{"formula": "Pt₇PdGeSi₇", "sg": "Pm", "xc": "PBEsol", "density of states within about 0.4 eV of the Fermi level [states/eV per atom]": 0.261}
{"formula": "IrCoAl2", "sg": "Fm-3m", "case": "(110) surface, 12.4 Å film", "xc": "r2SCAN", "surface energy [J/m²]": 2.2}
{"formula": "In₃PAs₂", "sg": "P3m1", "case": "neutral point defect P_As (site 1 of 2), 24-atom supercell, referenced to the pure elements", "xc": "PBE", "remark": "doubtful", "formation energy [eV]": 0.0}
{"formula": "sinoite (disilicon dinitride oxide)", "case": "point defect Al_Si, site fraction 1/12", "xc": "LDA", "remark": "doubtful: it includes the strain energy of another functional's geometry", "substitution energy [eV]": 1.7}
{"formula": "(112̄0)-oriented Al₂NP surface", "sg": "P3m1", "case": "t_film = 3.4 Å", "xc": "vdW-DF-C09", "calculated band gap [eV]": 2.6}
{"formula": "ordered MgS₀.₅Se₀.₅", "sg": "R3m", "case": "neutral point defect V_Mg (next to 3 S and 1 Se), 32-atom simulation cell", "xc": "LAK", "net spin moment of the cell [μB]": 2, "largest spin moment on one atom [μB]": 0.385}
{"formula": "Mg₃ZnSn₂Ge₂N₈", "sg": "P1", "xc": "PBE", "hole mass (harmonic mean over directions) [m_e]": 0.510, "energy of mixing from Zn2SnGeN4 and Mg2SnGeN4 in the Pc structure [meV/atom]": -3.399}
{"formula": "ordered InAs₀.₂₅P₀.₇₅", "sg": "P4̄3m", "xc": "HSE06", "calculated band gap [eV]": 0.8}
{"formula": "(110)-oriented FePtNi₂ surface", "sg": "Pmmm", "case": "t_film = 6.3 Å", "xc": "LDA", "remark": "doubtful: it includes the strain energy of another functional's geometry", "surface energy [J/m²]": 2.3}
{"formula": "Ti₂TaNbNi₄Al₈", "sg": "Fmm2", "xc": "RPBE", "density of states within about 0.4 eV of the Fermi level [states/eV per atom]": 0.785, "energy of mixing from TiTaNi2Al4 and TiNbNi2Al4 in the Pmm2 structure [meV/atom]": -0.389}
{"formula": "MnFe₂Co", "sg": "P4mm", "xc": "PBE", "lattice constant a [Å]": 2.835, "lattice constant c [Å]": 5.698, "density [g/cm³]": 8.180, "mean distance to the nearest neighbour [Å]": 2.448, "shortest distance between two atoms [Å]": 2.440}
{"formula": "MgZnO2", "sg": "P-4m2", "case": "neutral Mg vacancy, 32-atom cell, from the pure elements", "xc": "r2SCAN", "formation energy [eV]": 8.9}